DFT results

We ran r²SCAN+D3(BJ) on a sheet of Ni2PTe2 (P63/mmc) (2 layers) and found that its work function is 4.5 eV.

We ran DFT-r2SCAN on the (0001) surface of Ag8Cu (P-31m) (20.8 Å film) and found that its work function is 4.3 eV.

We ran DFT-PBEsol on the NiBaGe2 (11-20) surface (R-3m, #166) (8.1-Å-thick slab) and found that its work function is 3.2 eV.

We ran r²SCAN+rVV10 on the RhNb8 (1 1 0) surface (I4/mmm, #139) (20.5-Å-thick slab) and found that its work function is 4.7 eV.

We ran DFT-r2SCAN on the CuCo2Ti3 (10-10) surface (P-3m1, #164) (3.6-Å-thick slab) (remark: doubtful) and found that its work function is 3.5 eV.

When a (001) surface slab of Co2Mo (~8 Å slab cut parallel to {0001} of the hexagonal parent structure, with Ni occupying the outermost Co sites) is calculated with DFT-HSE06 (remark: doubtful), the work function is 4.7 eV.

When the AlY2 (0 1 0) surface (Pnma, #62) (7.6-Å-thick slab) is calculated with BEEF-vdW, the work function is 3.7 eV.

When the Zn5Cu4Ba2 (0 0 1) surface (C2/m, #12) (18.7-Å-thick slab) is calculated with DFT-HSE06, the work function is 3.0 eV.

We ran r²SCAN+rVV10 on the Cr3V (0 0 1) surface (Cmcm, #63) (6.0-Å-thick slab) and found that its work function is 5.0 eV.

We ran DFT-PBEsol on the AlW (0 0 1) surface (Fd-3m, #227) (10.9-Å-thick slab) and found that its work function is 4.1 eV.

When the Ni2La2Ca (1 0 0) surface (Cmmm, #65) (4.1-Å-thick slab) is calculated with DFT-r2SCAN, the work function is 2.2 eV.

When the (010) surface of NbCrTe5 (P21/m) (9.6 Å film) is calculated with DFT-r2SCAN, the work function is 5.0 eV.

When the MoW6 (1 0 0) surface (I4/mmm, #139) (6.3-Å-thick slab) is calculated with DFT-HSE06 (remark: doubtful: the cells may differ in a second way, such as a distortion that only some of them made, so their differences needn't come from the stated change), the work function is 3.9 eV.

We ran DFT-HSE06 on the Al8Ru (1 0 1) surface (I4/mmm, #139) (14.2-Å-thick slab) and found that its work function is 4.2 eV.

When a sheet of W2ReS4Se2 (Cm) (1 layer) is calculated with r²SCAN+D3(BJ) (remark: doubtful), the work function is 4.1 eV.

We ran DFT-HSE06 on a (100) surface slab of Ta2ZrHfSi2 (around 8 Å in thickness) and found that its work function is 4.2 eV.